First-principles data

We ran transition-state theory on CCSD(T)//PBE0-D3(BJ) on the gas-phase reaction TiCp(OMe)3 + HF → TiCpF(OMe)2 + MeOH (remark: not checked against measurements; the reactants first form a complex; the barrier from the reactants' complex may be much higher) and found that its log10 of the rate per molecule in s⁻¹ under 100 Pa of the co-reactant (200 °C) is 2.9, its log10 of the rate per molecule in s⁻¹ under 100 Pa of the co-reactant (300 °C) is 2.7 and its log10 of the rate per molecule in s⁻¹ under 100 Pa of the co-reactant (400 °C) is 2.6.
We ran B2GP-PLYP-D3(BJ)//ωB97X-D3(BJ) on electron ionization of gaseous Mo(CO)$_{2}$ with neutral loss of Mo(CO) to leave CO⁺ and 2 free electrons (remark: not checked against measurements; a ground state's spin is unsure) and found that its thermochemical threshold energy at 0 K is 16.18 eV.
When Ga on Si's site in beta-Si3N4 (space group P63/m) (charge 0, spin 1/2, about Cs symmetry, nucleus: Si with 4 N at 1.68 to 1.76 Å, 3.48 Å from the atom with the most spin, mean of 2 alike) is calculated with HSE (remark: the isotropic part lacks core polarization), the principal ²⁹Si hyperfine value (smallest in size) is 3.92 MHz, the principal ²⁹Si hyperfine value (middle in size) is 4.97 MHz and the principal ²⁹Si hyperfine value (largest in size) is 5.09 MHz.
We ran transition-state theory on r2SCAN+rVV10 on the reaction [C6H6N]* + WF6 → F* + [C6H6N]WF5 at a full inhibitor layer of aniline (bound by aniline → C6H6N* + ½ H2; 4.5 per nm²) on bare TiN(100) slab (surface cell area 1.78 nm², p = 10 Pa) (remark: not checked against measurements; from a constrained structure, not a true saddle; in the adsorbed product the ligand only bridges to the surface; other bonds change too; the top may be a constrained point on the way into the layer; with estimated vibrations) and found that its log10 of the net rate per site in s⁻¹, ignoring competing reactions (250 °C) is -10.7, its log10 of the net rate per site in s⁻¹, ignoring competing reactions (400 °C) is -8.2 and its log10 of the net rate per site in s⁻¹, ignoring competing reactions (550 °C) is -6.6.
We ran one-shot HSE06 on r2SCAN+rVV10 orbitals and geometries on a free-standing (011) film of 8 cation layers cut from polar orthorhombic (Pca21) HfO2 (polar axis c, with 1 × (Cl⁻ added on the positive face and H⁺ added on the negative face) per 37 Å² cell) (remark: not checked against measurements; rough, as the bare film leaves this phase) and found that its energy change from the bare film (per pair of charges put on the faces, taking up HCl, negative if favorable) is -1.288 eV.
We ran r2SCAN+rVV10 on rev-vdW-DF2 geometries on an ordered monolayer of the silanetriol C12H12O3Si (O-H* + R-Si(OH)3 → O-Si(OH)2R* + H2O, R = biphenyl-4-yl) on hydroxylated α-quartz SiO$_{2}$(0001) (9.7 geminal silanols/nm²) (remark: not checked against measurements; the silanes aren't cross-linked; a small difference, which magnifies errors; at one density or more, includes a rearrangement of the surface) and found that its reaction energy per added molecule (on going from 3.25 to 4.87 per nm², negative if favourable) is -0.7 eV.
We ran r2SCAN+rVV10//rev-vdW-DF2 on the reaction Mo(OH)* + H* → Mo* + H2O* on Mo(111) (remark: this method puts whole depositions too far uphill) and found that its reaction energy (each species adsorbed separately) is 1.56 eV.
We ran HSE on tetragonal (P42/nmc) ZrO$_{2}$ co-doped with Gd on 12.5% and Si on 6.25% of the cation sites, with compensating vacancies on 3.12% of the O sites (fully relaxed Zr$_{26}$Gd$_{4}$Si$_{2}$O$_{62}$ supercell, one special quasi-random structure) (remark: the same calculation in r2SCAN+rVV10 missed its lab check; the tetragonal cell is distorted, and is tetragonal only on average) and found that its mean static permittivity (at fixed strain) is 32.4, its lowest principal static permittivity (at fixed strain) is 23.7, its middle principal static permittivity (at fixed strain) is 33.3 and its highest principal static permittivity (at fixed strain) is 40.2.
We ran B3LYP-D4/C-PCM on hydrolysis of Ga(OH)$_{2}$(H$_{2}$O)–AsH$_{2}$ (a cluster mimicking GaAs) at the Ga–As bond promoted by NH$_{3}$(aq) (3 additional explicit water molecules, 1 M etchant, hydrolysis) (remark: this method missed its lab check; the metal has fewer neighbors than in many solids, so may react far more easily than its film; the metal may hold too few waters; ωB97M-V's barriers on metals are below measured ones) and found that its Gibbs energy rise at 25 °C (between the two points that set ωB97M-V's barrier) is 79.7 kJ/mol.
When the reaction HfCp(NMe2)3 → C11H22HfN3* + H* (by C-H scission; HfCp(NMe2)3 = (cyclopentadienyl)tris(dimethylamido)hafnium) at a full inhibitor layer of CF3COOH (bound by CF3COOH → C2OF3* + O* + ½ H2; 3.4 per nm²), less one molecule per cell, on bare W(110) (1.48 nm² cell) is calculated with r2SCAN+rVV10, the Bader charge of the reacting W atom at the transition state is 0.46 e, the Bader charge of the reacting C atom at the transition state is 0.51 e and the Bader charge of the reacting H atom at the transition state is -0.23 e.
We ran r2SCAN on HSE06 geometries on O on As's site next to a vacancy of Ga in zinc-blende GaAs (space group F-43m) (charge 0, spin 1, about Cs symmetry, nucleus: As with 4 Ga at 2.45 to 2.48 Å, 4.11 Å from the atom with the most spin, mean of 2 alike) (remark: the isotropic part lacks core polarization; in a test radical the isotropic part was over 25% off the all-electron value) and found that its isotropic ⁷⁵As hyperfine coupling a is 10.4 MHz and its axial ⁷⁵As hyperfine coupling b (A∥ = a + 2b) is 8.74 MHz.
When a parallel bilayer of WSi2N4 midway between AbBcBbA BcCaCcB and AbBcBbA CaAbAaC stacking (site letters run upward through the stack, cations lowercase and anions uppercase) is calculated with LDA (remark: not checked against measurements), the energy relative to AbBcBbA BcCaCcB stacking is 9.97 meV per unit cell and the interlayer spacing between the facing atomic planes is 3.108 Å.
When an O atom (bonded to C; one of 2 alike) of intact adsorbed CoCp(CO)2 on pristine p(2×2)-reconstructed Si(100) with buckled dimers (adsorbate coverage of 0.85 per nm²) is calculated with HSE06 ΔSCF on r2SCAN+rVV10 geometries (remark: its lab check passed, but had no case like this; partly dissociated, with a bond stretched by over 18%; less sure, as electrons probably drifted into a level that the hole pulls down), the core-level O 1s binding energy (from the vacuum level of the adsorbate-free surface, calibrated to one measured line) is 538.60 eV.
When the Σ33(714) symmetric tilt grain boundary with a [11-2] tilt axis in BCC Ta is calculated with RPBE (remark: the same calculation in r2SCAN missed its lab check; may depend on the cell's size), the grain boundary energy is 1.304 J/m².
When V$_{Ge}$-F$_{O}$ in rutile germania (lowest-energy configuration for each charge state) is calculated with HSE (remark: not checked against measurements), the relaxation volume (charge -2, Fermi level at the valence band top) is 6.8 Å³ and the relaxation volume (charge -2, Fermi level at the conduction band bottom) is -10.1 Å³.
When the gas-phase dissociative electron attachment e⁻ + ZrCl2(NMe2)2 → ZrCl(NMe2)2⁻ + Cl is calculated with B2GP-PLYP-D3(BJ)//ωB97X-D3(BJ) (remark: not checked against measurements), the thermochemical threshold energy at 0 K is 4.87 eV.